Calculated properties

| formula | symmetry | theory | density of states within about 0.4 eV of the Fermi level [states/eV per atom] | spin polarisation near the Fermi level [%] | largest spin moment on one atom [μB] |
|---|---|---|---|---|---|
| intermetallic MnNi$_{2}$Al$_{3}$ | P4/mmm | HISS | 0.249 | 0.75 | 4.296 |